Calculated properties

At the HISS level, a substitutional Pd impurity at the Ni site (Pd_Ni) (site 2 of 2) in TiNi3Si8 (No. 166) (1 in 12) shows a near-Fermi-level density of states (DOS, window half-width ≈ 0.4 eV) of 0.261 states/eV per atom.